Simulation summary

DFT-r2SCAN gives CsNa2Cl3·2H2O (C2/c) an electric field gradient (EFG) Vzz at cesium nuclei of -5.92 ×10²¹ V/m², a Cs quadrupolar asymmetry parameter ηQ of 0.68, a magnitude of e²qQ/h at the Cs site of 0.491 MHz, a highest zero-field quadrupole resonance frequency of the Cs nuclei of 0.100 MHz, an electric field gradient (EFG) Vzz at oxygen nuclei of -14.0 ×10²¹ V/m² and an O quadrupolar asymmetry parameter ηQ of 0.79. DFT-r2SCAN predicts that MoMn2B4 (Immm) has an electric field gradient (EFG) Vzz at molybdenum nuclei of 4.24 ×10²¹ V/m², a Mo quadrupolar asymmetry parameter ηQ of 0.02, a magnitude of e²qQ/h at the Mo site of 2.26 MHz, a highest zero-field quadrupole resonance frequency of the Mo nuclei of 0.677 MHz, an electric field gradient (EFG) Vzz at manganese nuclei of -1.75 ×10²¹ V/m² and a Mn quadrupolar asymmetry parameter ηQ of 0.23. DFT-r2SCAN predicts that GdAu2S4O16 (C2/m) has an electric field gradient (EFG) Vzz at gadolinium nuclei of 2.58 ×10²¹ V/m², a Gd quadrupolar asymmetry parameter ηQ of 0.65, a magnitude of e²qQ/h at the Gd site of 79.2 MHz, a highest zero-field quadrupole resonance frequency of the Gd nuclei of 42.3 MHz, an electric field gradient (EFG) Vzz at sulfur nuclei of 2.76 ×10²¹ V/m² and a S quadrupolar asymmetry parameter ηQ of 0.41. DFT-r2SCAN gives PaCrS4 (C2/c) an electric field gradient (EFG) Vzz at chromium nuclei of -1.59 ×10²¹ V/m², a Cr quadrupolar asymmetry parameter ηQ of 0.26, a magnitude of e²qQ/h at the Cr site of 5.78 MHz and a highest zero-field quadrupole resonance frequency of the Cr nuclei of 2.92 MHz. DFT-r2SCAN gives InAg2TeSe4 (I-4m2) an electric field gradient (EFG) Vzz at indium nuclei of -6.06 ×10²¹ V/m², an In quadrupolar asymmetry parameter ηQ of 0.00, a magnitude of e²qQ/h at the In site of 113 MHz, a highest zero-field quadrupole resonance frequency of the In nuclei of 18.9 MHz, an electric field gradient (EFG) Vzz at tellurium nuclei of 26.9 ×10²¹ V/m² and a Te quadrupolar asymmetry parameter ηQ of 0.00. DFT-r2SCAN predicts that Pd2Ni2Ti2HfAs4 (Pm) has an electric field gradient (EFG) Vzz at hafnium nuclei of -12.2 ×10²¹ V/m², a Hf quadrupolar asymmetry parameter ηQ of 0.20, a magnitude of e²qQ/h at the Hf site of 996 MHz and a highest zero-field quadrupole resonance frequency of the Hf nuclei of 213 MHz. DFT-r2SCAN gives Sn3Zr4Sc2C3 (C2/c) an electric field gradient (EFG) Vzz at scandium nuclei of 1.56 ×10²¹ V/m², a Sc quadrupolar asymmetry parameter ηQ of 0.19, a magnitude of e²qQ/h at the Sc site of 8.28 MHz and a highest zero-field quadrupole resonance frequency of the Sc nuclei of 1.77 MHz. DFT-r2SCAN gives RuAgF5 (C2/c) an electric field gradient (EFG) Vzz at silver nuclei of -3.57 ×10²¹ V/m², an Ag quadrupolar asymmetry parameter ηQ of 0.09, an electric field gradient (EFG) Vzz at ruthenium nuclei of -14.7 ×10²¹ V/m², a Ru quadrupolar asymmetry parameter ηQ of 0.99, a magnitude of e²qQ/h at the Ru site of 164 MHz and a highest zero-field quadrupole resonance frequency of the Ru nuclei of 43.3 MHz.